Computed values

Task: estimate the r2SCAN+rVV10 result for the reaction Mo(NtBu)2(NMe2)* + H2 → MoH(NtBu)(NHtBu)(NMe2)* on amorphous HfO2 with 6.7 OH per nm², carrying the product of O-H* + Mo(NtBu)2(NMe2)2 → O-Mo(NtBu)2(NMe2)* + HNMe2 (2.39 nm² cell) (remark: one patch of a glass that a learned potential made; other bonds change too; the reference surface relaxed to a lower form).
Answer: d_TS(H–N) of the bond formed in the reaction 1.32 Å, d_TS(Mo–H) of the bond formed in the reaction 1.84 Å, transition-state distance of the cleaved H-H bond 1.10 Å and lower limit of the transition-state imaginary frequency 1158 cm^-1